{"formula": "CH3CH2I* → C2H5* + I* on Ru(0001) precovered with 1.3 hfac nm⁻²", "case": "1.59 nm² cell, hfac: hexafluoroacetylacetonate", "xc": "r2SCAN+rVV10//rev-vdW-DF2", "remark": "the same calculation in rev-vdW-DF2 missed its lab check on clean surfaces' barriers; further bonds break past the saddle", "forward barrier E_a,fwd, referenced to the adsorbed reactant [eV]": 0.30, "reverse barrier height, E_b,rev, from products at infinite separation on the surface [eV]": 2.04}